Simulation summary

formula; space group; case; method; result
As4 B1 Ga4 P1; Imm2, no. 44; under biaxial strain of +2% in the (100) plane; HSE; "longest Ga–X distance (X = first-shell neighbor) 2.451 Å; relative change in the (100) interplanar spacing -0.936 %"
Tl3GaAlSb5; Imm2; +1.6% biaxial strain in the (010) plane; r²SCAN; "longest Ga–X distance (X = first-shell neighbor) 2.737 Å; relative change in the (010) interplanar spacing -1.102 %"
Ga1 In1 S1 Te1; Ima2, no. 46; P = 3 GPa; r²SCAN; "longest Ga–X distance (X = first-shell neighbor) 3.351 Å; relative volume change -10.75 %"
Ga1 In1 N5 Sc3; Imm2, no. 44; under biaxial strain of -4.5% in the (001) plane; HSE; "longest Ga–X distance (X = first-shell neighbor) 2.158 Å; relative change in the (001) interplanar spacing 2.733 %"
Al2 As1 Ga1 In1 P2 Sb1; Cm, no. 8; under biaxial strain of -3% in the (010) plane; r²SCAN; "longest Ga–X distance (X = first-shell neighbor) 2.541 Å; relative change in the (010) interplanar spacing 2.194 %"
Al3 Ga1 P4; Pmm2, no. 25; under biaxial strain of +0.75% in the (100) plane; GGA-PBEsol; "longest Ga–X distance (X = first-shell neighbor) 2.374 Å; relative change in the (100) interplanar spacing -0.451 %"
LuGa2Al4P7; Imm2; at 1 GPa; r²SCAN; "longest Ga–X distance (X = first-shell neighbor) 2.371 Å; relative volume change -1.147 %"
Na2Ga2SeTe3; Fmm2; -1.2% biaxial strain in the (010) plane; GGA-PBEsol; "longest Ga–X distance (X = first-shell neighbor) 2.648 Å; relative change in the (010) interplanar spacing 0.738 %"
Ga2In2B2AsSb5; Pmm2; at 4.5 GPa; r²SCAN; "longest Ga–X distance (X = first-shell neighbor) 2.579 Å; relative volume change -6.060 %"
As3 Ga4 In1 P2; Imm2, no. 44; under biaxial strain of -1.5% in the (001) plane; HSE; "longest Ga–X distance (X = first-shell neighbor) 2.443 Å; relative change in the (001) interplanar spacing 1.303 %"
Fe3 Ga1 N1; Cmcm, no. 63; under biaxial strain of +1% in the (001) plane; r²SCAN; "longest Ga–X distance (X = first-shell neighbor) 2.850 Å; relative change in the (001) interplanar spacing -0.551 %"
Al2 As1 Ga1 In3 N5; Cm, no. 8; -0.5% [010] uniaxial strain; r²SCAN; "longest Ga–X distance (X = first-shell neighbor) 2.321 Å; mean lateral strain ε_lat 0.130 %"